Calculated properties

r2SCAN predicts that an O atom (neighbours Ga at 1.82 Å (which has 4 O), Ga at 1.93 Å (5 O), In at 2.09 Å (6 O); 2.7 Å from the defect) at an O vacancy holding one H (charge -1; as H on metal; the missing O was bonded to 1 In and 2 Ga; nearest metals Ga at 1.7 Å, Ga at 1.9 Å, In at 1.9 Å, In at 3.2 Å and In at 3.3 Å) in a-In-Ga-O (cation ratio In:Ga = 2:1) (remark: not checked against measurements; a learned potential made the glass; it may ionize in a larger cell; metals trap two of the electrons, and in HSE06 such forms are almost never as stable as charge +1; without the cell's charged background, about 0.2 eV higher per unit of positive charge; with the core hole its sign may differ) has an O 1s XPS binding energy shift (initial-state approximation) referenced to the mean of all O sites in the defect-free film of -0.23 eV and an initial-state chemical shift of the O 1s XPS binding energy from the same atom's defect-free value of -0.50 eV.